Calculated properties

compound & space group & case & theory & substitutional energy [eV] \\
\hline
trigonal Cd2 Mg1 S2 Te1 & #156 & iodine-on-sulfur substitution (next to 1 Cd and 3 Mg), site fraction 1/18 & DFT (r2SCAN) & 1.55 \\